First-principles data

LaCo2B2 [I4/mmm]; r²SCAN; resistivity times mean free path, ρλ (along c): 12.11 10⁻¹⁶ Ω m²
BaCaAlAu2 [I-4m2], on the lattice of BaCaMgAu2; PBEsol; resistivity times mean free path, ρλ (along c): 26.54 10⁻¹⁶ Ω m²
niobium ruthenium silicide NbRuSi [P4/nmm], fixed NbCoSi cell; r²SCAN; resistivity times mean free path, ρλ (along c): 19.60 10⁻¹⁶ Ω m²
Sr-Mg-Zn compound SrMgZn₂ [R3m]; r²SCAN; resistivity times mean free path, ρλ (along c): 23.09 10⁻¹⁶ Ω m²